| formula | symmetry | system | lab value | functional | remark | result |
|---|---|---|---|---|---|---|
| zirconium silicon telluride | No. 129 | +1% biaxial strain in the (100) plane | unstrained ZrSiTe (tetragonal, P4/nmm): c = 9.499 Å, density 6.309 g/cm³ (X-ray density from lattice parameters) | PBE+D3(BJ) | - | lattice parameter c 9.006 Å; mass density 6.570 g/cm3; average distance from each atom to its closest neighbor 2.780 Å; d_min(Zr–first shell) 2.800 Å; maximum first-shell Zr–neighbour separation r_max 2.907 Å; perpendicular strain ε⊥ along the (100) normal -0.569 % |
| LaY5O9 (lanthanum yttrium oxide) | No. 8 | - | - | GGA-PBE | - | atomic volume 14.4 A^3/atom |
| Sr5V5Si6 (strontium vanadium silicide) | No. 8 | - | - | GGA-PBEsol | - | mass density 3.831 g/cm3; average distance from each atom to its closest neighbor 2.504 Å; unit-cell edge length a 11.16 Å; lattice parameter b 11.65 Å; lattice parameter c 7.773 Å; lattice angle β of the conventional cell 132.4 deg |
| NaPt3Al | P6/mmm | - | - | r²SCAN | - | atomic volume 17.1 A^3/atom |
| Mg2AuIn | Pmm2 | - | - | GGA-PBE | without LO-TO splitting | ω_max(Γ) 251 cm^-1 |
| CoAgCu2 intermetallic | No. 191 | - | - | GGA-PBEsol | - | magnetic moment per atom 0.44 μ_B/atom |
| TiNbGe2Si2 | No. 5 | - | - | GGA-PBEsol | doubtful: it includes the strain energy of another functional's geometry | E_f -0.55 eV/atom |
| Pb5SeTe4 | I4/mmm | - | - | GFN1-xTB (tight binding) | - | atomic volume 29.3 A^3/atom |
| FeCo intermetallic | No. 221 | on the lattice of FePd | - | LDA | doubtful | average DOS within approximately ±0.2 eV of the Fermi level 0.727 states/eV per atom; spin polarization P close to the Fermi level -55.32 % |
| LaTiO2S | No. 123 | - | - | GGA-PBEsol | - | E_f -2.63 eV/atom |
| ordered In0.2Ga0.8As0.4Sb0.6 | No. 160 | +3% biaxial strain in the (0001) plane | - | GGA-PBEsol | - | unit-cell edge length a 4.387 Å; lattice parameter c 51.39 Å; mass density 5.285 g/cm3; average distance from each atom to its closest neighbor 2.575 Å; d_min(In–first shell) 2.670 Å; maximum first-shell In–neighbour separation r_max 2.827 Å |
| CoNi3Si8 (cobalt nickel silicide) | No. 123 | +1.12% shear strain between [110] and [001] | - | LDA | - | average DOS within approximately ±0.4 eV of the Fermi level 0.192 states/eV per atom; total energy per atom referenced to zero strain 0.557 meV atom⁻¹; σ_shear 1.284 GPa |
| In6AlPAs6 | No. 8 | +2% biaxial strain in the (010) plane, other dimensions held | - | r²SCAN | - | calculated energy band gap 0.15 eV |
| Pb2HfTiO6 | P4/mmm | at 9 GPa | - | r²SCAN | - | atomic volume 12.6 A^3/atom |
| ordered GeS0.25Se0.5Te0.25 | No. 8 | - | - | GGA-PBE | - | calculated smallest direct gap 0.680 eV |
| Ag3Zn3CdSn | Pmm2 | -0.8% biaxial strain in the (100) plane | - | GGA-PBEsol | doubtful | total energy per atom referenced to zero strain 0.886 meV atom⁻¹ |
| germanium monosulfide | - | isolated sheet, +1.2% uniaxial strain in its plane, at right angles to a shortest lattice vector | - | GGA-PBE | - | calculated smallest direct gap 1.577 eV |
| SrNbSbS6 | No. 149 | -3% uniaxial strain along [0001] | - | LDA | - | average Poisson strain 0.663 % |
| cadmium(II) chloride | No. 166 | on the lattice of CdBr2 | unstrained CdCl2 (R-3m): refractive index 1.714 (at 589 nm, least principal value) | PBE+D3(BJ) | - | min. optical phonon freq. at Γ (imag. as negative) 116.4 cm^-1; mean high-frequency relative permittivity 3.122; n∞ (orientational average) 1.767; double refraction (ne − no) -0.250 |
| MnAg2Sn | Fm-3m | on the lattice of MnRh2Sn | - | r2SCAN+rVV10 | - | average DOS within approximately ±0.2 eV of the Fermi level 0.254 states/eV per atom; mean Fermi speed 9.165 10⁵ m/s; spin polarization P close to the Fermi level -28.20 %; largest local magnetic moment (spin contribution) 3.931 Bohr magnetons |
| ordered Ge0.2Si0.8C | No. 160 | - | - | GFN1-xTB (tight binding) | - | average DOS within approximately ±0.2 eV of the Fermi level 0.194 states/eV per atom |
| MgLaAlO4 (magnesium lanthanum aluminum oxide) | No. 107 | - | - | GGA-PBEsol | - | atomic volume 11.8 A^3/atom |
| ordered Sn0.1Si0.4Ge0.5 | No. 160 | +0.8% uniaxial strain along [0001] | - | GFN1-xTB (tight binding) | - | total energy per atom referenced to zero strain 0.545 meV atom⁻¹; longitudinal stress in uniaxial tension (+) or compression (−) 0.874 GPa |
| wurtzite GaSb | P63mc | +2.4% biaxial strain in the (0001) plane | - | PET-MAD-S 1.6+D3(BJ) (machine-learned potential) | - | total energy per atom referenced to zero strain 12.08 meV atom⁻¹; mean biaxial stress (tension positive) 2.723 GPa |